DFT results

crystal	space group	functional	compression modulus [GPa]
MnCu₆Zn	C2/m	r2SCAN meta-GGA	143